Computed values

crystal  symmetry  case  functional  remark  result  measured
Fe3GaSi2  P6/mmm  +1.6% biaxial strain in the (0001) plane  DFT-HSE06  -  V/N 14.5 A^3/atom  -
InGa5As6  P31m  -1.5% uniaxial strain along [11-20]  DFT-r2SCAN  without LO-TO splitting  ω$_{max}$(Γ) 274 cm^-1  -
NaAgAl$_{2}$S$_{4}$  I$\bar{4}$, tetragonal  under biaxial strain of +2% in the (001) plane  N12  -  calculated minimum vertical band gap 2.926 eV  -
MgHfPtZn  F$\bar{4}$3m, cubic  at p = 5 GPa  optPBE-vdW  without LO-TO splitting  ω$_{max}$(Γ) 274 cm^-1  -
wolframite-type MgWO$_{4}$  -  -  DFT-HSE06  -  calculated minimum vertical band gap 5.039 eV  band gap = 4.06 eV (wolframite, direct, optical absorption)
In2GeTe  I-42d  -0.8% biaxial strain in the (001) plane  HISS  -  calculated minimum vertical band gap 0.814 eV; energy relative to the unstrained structure 0.898 meV per atom; average in-plane normal stress (+ tensile, − compressive) -0.568 GPa  -
Pt3IrSi2  P-4m2  -  PET-MAD-S 1.6 (machine-learned potential)  -  Voigt–Reuss–Hill shear modulus 88.77 GPa; polycrystalline Young's modulus (Hill) 233.9 GPa; Poisson's ratio (Voigt–Reuss–Hill average) 0.317; speed of sound (longitudinal, polycrystalline) 4.670 km/s; shear sound speed (polycrystalline) 2.415 km/s; Debye temperature derived from elastic moduli 325.2 K  -
Ta$_{2}$Pd  I4/mcm, tetragonal  in the unit cell of Ta$_{2}$Ni  HSE12  -  density of states N(E) averaged over approximately E$_{F}$ ± 0.2 eV 0.623 states/eV per atom  -